DFT results

Q: What does r2SCAN give for ScAsTe (space group P4/nmm)?
A: The ⟨V_Bader⟩(Sc) is 11.4 Å^3, the ⟨V_Bader⟩(As) is 22.6 Å^3 and the ⟨V_Bader⟩(Te) is 33.1 Å^3.